With GGA-PBEsol, we obtain for Ga₅AlCu₂Fe₄ [I4/mmm] a density of 8.219 g/cm³, a mean distance to the nearest neighbour of 2.485 Å, a lattice constant a of 4.063 Å, a lattice constant c of 17.77 Å, a mean distance from Al to its 14 nearest neighbours of 2.648 Å and a mean distance from Ga to its 14 nearest neighbours of 2.688 Å.

Calculations on the (100) surface of CuBaSi [P4/nmm] (4.2 Å thin film) with r2SCAN+SOC yield a work function of 3.4 eV.

Calculations on the neutral point defect Csᵢ in VCsS₂O₈ [P3̄] (36 atoms per supercell) with HISS yield a calculated gap between filled and empty levels of 0.056 eV, a net spin moment of the cell of 7 μB and a largest spin moment on one atom of 1.915 μB.

With HSE06, we obtain for the neutral point defect Oᵢ in AlMnTlF₆ [P312] (27-atom cell, chemical potentials of the pure elements) (remark: doubtful: it includes the strain energy of another functional's geometry) a formation energy of 2.1 eV.